First-principles data

r²SCAN run on Fe5Pd [Cmmm], (031) surface finished: electron work function = 3.94 eV
r²SCAN+rVV10 run on La3MgBi5(0001) [P63/mcm, hexagonal] finished: electron work function = 3.94 eV